Calculated properties

BN (P63/mmc) by a fit to the RPA's screening (on r2SCAN's bands) → range-separation parameter of the model dielectric function 1.40 Å⁻¹
AlInCl4 (Pnma) by a fit to the RPA's screening (on r2SCAN's bands) → range-separation parameter of the model dielectric function 1.20 Å⁻¹
Hg3Rb2Se4 (Ibam) by a fit to the RPA's screening (on r2SCAN's bands) → range-separation parameter of the model dielectric function 1.18 Å⁻¹
Na2KSb (Fm-3m) by a fit to the RPA's screening (on r2SCAN's bands) → range-separation parameter of the model dielectric function 1.05 Å⁻¹
Tl4SnS4 (P-421c) by a fit to the RPA's screening (on r2SCAN's bands) → range-separation parameter of the model dielectric function 1.15 Å⁻¹
Ca2PbCl6 (Immm) by a fit to the RPA's screening (on r2SCAN's bands) → range-separation parameter of the model dielectric function 1.27 Å⁻¹
c-Na3PSe4 by a fit to the RPA's screening (on r2SCAN's bands) → range-separation parameter of the model dielectric function 1.15 Å⁻¹
CsSiBS4 (I-4) by a fit to the RPA's screening (on r2SCAN's bands) → range-separation parameter of the model dielectric function 1.22 Å⁻¹
Zn2SiS4 (I-42m) by a fit to the RPA's screening (on r2SCAN's bands) → range-separation parameter of the model dielectric function 1.27 Å⁻¹
ZnCs2SiO4 (I-4) by a fit to the RPA's screening (on r2SCAN's bands) → range-separation parameter of the model dielectric function 1.37 Å⁻¹
ZnBa2P2 (Ibam) by a fit to the RPA's screening (on r2SCAN's bands) → range-separation parameter of the model dielectric function 1.20 Å⁻¹
CaCdC2O6 (R32) by a fit to the RPA's screening (on r2SCAN's bands) → range-separation parameter of the model dielectric function 1.44 Å⁻¹
AlNaS2 (R-3m) by a fit to the RPA's screening (on r2SCAN's bands) → range-separation parameter of the model dielectric function 1.27 Å⁻¹
Cs2LiAcBr6 (Fm-3m) by a fit to the RPA's screening (on r2SCAN's bands) → range-separation parameter of the model dielectric function 1.18 Å⁻¹
BiNa6H2Br (P6_3/mmc) by a fit to the RPA's screening (on r2SCAN's bands) → range-separation parameter of the model dielectric function 1.04 Å⁻¹
CdCaRb2Br6 (Fm-3m) by a fit to the RPA's screening (on r2SCAN's bands) → range-separation parameter of the model dielectric function 1.18 Å⁻¹
SrBaAsI (R3m) by a fit to the RPA's screening (on r2SCAN's bands) → range-separation parameter of the model dielectric function 1.13 Å⁻¹
Mg3H(BH4)5 (Cc) by a fit to the RPA's screening (on r2SCAN's bands) → range-separation parameter of the model dielectric function 1.20 Å⁻¹
PtK2H4 (I4/mmm) by a fit to the RPA's screening (on r2SCAN's bands) → range-separation parameter of the model dielectric function 1.20 Å⁻¹
PdK2H4 (I4/mmm) by a fit to the RPA's screening (on r2SCAN's bands) → range-separation parameter of the model dielectric function 1.18 Å⁻¹
Al2MgSe4 (R-3m) by a fit to the RPA's screening (on r2SCAN's bands) → range-separation parameter of the model dielectric function 1.19 Å⁻¹
ZnMgTe2 (I-42d) by a fit to the RPA's screening (on r2SCAN's bands) → range-separation parameter of the model dielectric function 1.13 Å⁻¹
lacroixite (NaAlPO4F) by a fit to the RPA's screening (on r2SCAN's bands) → range-separation parameter of the model dielectric function 1.47 Å⁻¹
CaNaBr3 (R-3) by a fit to the RPA's screening (on r2SCAN's bands) → range-separation parameter of the model dielectric function 1.19 Å⁻¹
wurtzite CdS (P6_3mc) by a fit to the RPA's screening (on r2SCAN's bands) → range-separation parameter of the model dielectric function 1.24 Å⁻¹
BaBe2B2O6 (Fddd) by a fit to the RPA's screening (on r2SCAN's bands) → range-separation parameter of the model dielectric function 1.43 Å⁻¹
Tl3SbSe3 (R3m) by a fit to the RPA's screening (on r2SCAN's bands) → range-separation parameter of the model dielectric function 1.16 Å⁻¹
AlCuTe2 (I-42d) by a fit to the RPA's screening (on r2SCAN's bands) → range-separation parameter of the model dielectric function 1.18 Å⁻¹
Ba2BiScO6 (Fm-3m) by a fit to the RPA's screening (on r2SCAN's bands) → range-separation parameter of the model dielectric function 1.41 Å⁻¹
LuCaNaF6 (P3) by a fit to the RPA's screening (on r2SCAN's bands) → range-separation parameter of the model dielectric function 1.52 Å⁻¹
MgNaAs (P4/nmm) by a fit to the RPA's screening (on r2SCAN's bands) → range-separation parameter of the model dielectric function 1.09 Å⁻¹
BeZnMg2S4 (I-4) by a fit to the RPA's screening (on r2SCAN's bands) → range-separation parameter of the model dielectric function 1.25 Å⁻¹